formula  space group  method  remark  energy of mixing from Cu2HgSiS4 and Ag2HgSiS4 in the Pmn21 structure [meV/atom]
Cu3AgHg2Si2S8  No. 1  GGA-PBEsol  -  4.818
CuAg3Hg2Si2S8  P1  r2SCANh  doubtful: it includes the strain energy of another functional's geometry  6.956